ordered BaS₀.₂₅Se₀.₇₅ (space group Pmmm, orthorhombic)
functional: r²SCAN+D3(BJ)-ATM
static dielectric constant κ: 12

Cd₃Mg₂S₄Se (space group R3m, rhombohedral), under biaxial strain of +0.75% in the (101̄0) plane
functional: PBEsol
remark: without LO-TO splitting
highest-frequency Γ mode without LO–TO splitting: 364 1/cm

Sn2Zn3O5 (space group R3m)
functional: HSE06
ΔEf: -1.1 eV per atom

AlGe₂Sb (space group I4̄2d, tetragonal), under biaxial strain of +1.6% in the (001) plane
functional: CHGNet 0.3.0 (machine-learned potential)
remark: doubtful: it relaxed to a cell whose proportions differ from the given one's by over 8%
volume: 27 Å³/atom

TaNiP (space group P-6m2)
functional: HSE06
remark: doubtful: it includes the strain energy of another functional's geometry
ΔEf: -0.8 eV per atom

NaSSeTl (space group I2₁2₁2₁, orthorhombic)
functional: GW (G0W0 from HSE06)
computed band gap: 2.3 eV

SiV₅ (space group Cmmm, orthorhombic), at 1.5 GPa
functional: PBEsol
remark: without LO-TO splitting
highest-frequency Γ mode without LO–TO splitting: 398 1/cm

CuO₈Te₂Y (space group P1̄, triclinic)
functional: MACE-MPA-0 (machine-learned potential)
remark: doubtful: it relaxed to a cell whose proportions differ from the given one's by over 8%
GH: 43.19 GPa
E_VRH: 111.3 GPa
VRH Poisson's ratio: 0.289
speed of sound (longitudinal, polycrystalline): 5.152 km/s
transverse elastic wave velocity in the polycrystal: 2.807 km/s
Debye characteristic temperature from elastic data: 391.3 K

ordered ZnS₀.₈Te₀.₂ (space group I4̄m2, tetragonal)
functional: r²SCAN
computed band gap: 1.5 eV

La₂O₅Te₂Zr₂ (space group I4/mmm, tetragonal), at 3 GPa
functional: HSE06
computed band gap: 1.6 eV

AlNb₂V₃ (space group R3̄m, rhombohedral), +2.4% biaxial strain parallel to (112̄0), zero out-of-plane strain
functional: LDA
density of states N(E) averaged over approximately EF ± 0.2 eV: 1.121 states/eV per atom

ordered Sn₀.₄Ge₀.₆ (space group R3m, rhombohedral)
functional: PET-OMat-S (machine-learned potential)
GH: 28.72 GPa
E_VRH: 71.51 GPa
single-crystal elastic constant C11: 89.85 GPa
single-crystal elastic constant C12: 28.47 GPa
single-crystal elastic constant C13: 21.84 GPa
single-crystal elastic constant C33: 96.45 GPa

C₅Si₃TiW (space group P3m1, trigonal), under uniaxial strain of -1.6% in the [112̄0] direction
functional: r²SCAN
volume: 11 Å³/atom

S₂Se₄Ta₂W (space group Cm, monoclinic)
functional: HSE06+D3(BJ)
computed band gap: 0.2 eV

CsLi₂Mg₂O₄Rb (space group Cm, monoclinic)
functional: PBE0
computed band gap: 5.6 eV

CoTe₅ (space group P2/m, monoclinic), at 1 GPa
functional: PBEsol
volume: 27 Å³/atom